Calculated properties

At the r2SCAN+SOC level, the (11-20) surface of Hf2S [P-3m1] (10.3 Å film) shows a mean density of states in a window of roughly ±0.2 eV centred on EF of 0.490 states/eV per atom.
At the HISS level, the (110) surface of La3GaO [C2/m] (12.4 Å film) shows a mean density of states in a window of roughly ±0.2 eV centred on EF of 0.589 states/eV per atom.
According to MS0, a (0 1 0)-oriented surface of orthorhombic Al6 Ir5 Rh1 [No. 65] (film thickness 19.0 Å) has a mean density of states in a window of roughly ±0.2 eV centred on EF of 0.253 states/eV per atom.
At the r2SCAN level, a (1 1 0)-oriented surface of tetragonal Cu1 Ga5 Ti4 [No. 83] (film thickness 13.1 Å) shows a mean density of states in a window of roughly ±0.2 eV centred on EF of 0.673 states/eV per atom.
At the PBEsol level, monoclinic O5 Ru2 [No. 12] shows a mean density of states in a window of roughly ±0.2 eV centred on EF of 0.389 states/eV per atom, a Voigt–Reuss–Hill shear modulus of 52.93 GPa, a polycrystalline Young's modulus (Hill) of 140.1 GPa, a Poisson's ratio (Hill) of 0.324, a speed of sound (longitudinal, polycrystalline) of 6.173 km/s and a polycrystalline shear wave velocity of 3.152 km/s.
According to LDA, the (110) surface of YScZnIn [F-43m] (7.5 Å film) has a mean density of states in a window of roughly ±0.2 eV centred on EF of 1.101 states/eV per atom.
At the r2SCAN+D3(BJ)-ATM level, the (11-20) surface of Sr2Ag6Sn [P-3m1] (11.9 Å film) shows a mean density of states in a window of roughly ±0.2 eV centred on EF of 0.365 states/eV per atom.
According to PBEsol, a (1 1 0)-oriented surface of orthorhombic Ga1 Ge2 Ir1 [No. 63] (film thickness 7.1 Å) has a mean density of states in a window of roughly ±0.2 eV centred on EF of 0.406 states/eV per atom.